an As vacancy near the interface of HfO2 on In-terminated InAs(001), 1.9 Å into the InAs from interface 1, the upper cation-terminated (001) face of InAs against HfO2, at a site bonded to 4 In | HSE (remark: one site in one model; this method missed its lab check) | isotropic HFCC (115In) of the atom with the largest spin population, charge state +2: 4435.9 MHz
As vacancy with added H near the interface of Al2O3 on cation-terminated In0.5Ga0.5As(001), 4.9 Å beneath interface 1 in In0.5Ga0.5As, upper cation-terminated (001) In0.5Ga0.5As–Al2O3 interface | HSE (remark: one site in one model; this method missed its lab check) | isotropic HFCC (115In) of the atom with the largest spin population, charge state +1: 2288.0 MHz